{"formula": "ScNb2Mn9", "sg": "C2/m, monoclinic", "xc": "r²SCAN", "average volume per atom [Å³ per atom]": 15.1}
{"formula": "Rb3Y2PaS6", "sg": "C2/m, monoclinic", "xc": "r2SCAN+rVV10", "average volume per atom [Å³ per atom]": 27.1}